Calculated properties

We ran binary-encounter-Bethe (BEB) theory on G0W0 levels//ωB97X-D3(BJ) on gaseous SiCl3(OH) (name: trichloro(hydroxy)silane) (remark: not checked against measurements) and found that its electron-impact TICS at 200 eV is 10.8 Å², its electron-impact TICS at 500 eV is 6.25 Å² and its electron-impact TICS at 1000 eV is 3.77 Å².
We ran binary-encounter-Bethe (BEB) theory on G0W0 levels//ωB97X-D3(BJ) on gaseous CrOF4 (name: tetrafluorooxochromium) (remark: not checked against measurements) and found that its electron-impact TICS at 200 eV is 8.68 Å², its electron-impact TICS at 500 eV is 5.86 Å² and its electron-impact TICS at 1000 eV is 3.76 Å².
We ran binary-encounter-Bethe (BEB) theory on G0W0 levels//ωB97X-D3(BJ) on gaseous TiF(OH)3 (name: fluorotrihydroxotitanium) (remark: not checked against measurements) and found that its electron-impact TICS at 200 eV is 9.39 Å², its electron-impact TICS at 500 eV is 5.98 Å² and its electron-impact TICS at 1000 eV is 3.75 Å².
We ran binary-encounter-Bethe (BEB) theory on G0W0 levels//ωB97X-D3(BJ) on gaseous NiF3 (name: nickel trifluoride) (remark: not checked against measurements) and found that its electron-impact TICS at 200 eV is 6.40 Å², its electron-impact TICS at 500 eV is 4.50 Å² and its electron-impact TICS at 1000 eV is 2.96 Å².
When gaseous GaCl2(OH) (name: dichloro(hydroxo)gallium) is calculated with binary-encounter-Bethe (BEB) theory on G0W0 levels//ωB97X-D3(BJ) (remark: not checked against measurements), the electron-impact TICS at 200 eV is 8.82 Å², the electron-impact TICS at 500 eV is 5.49 Å² and the electron-impact TICS at 1000 eV is 3.44 Å².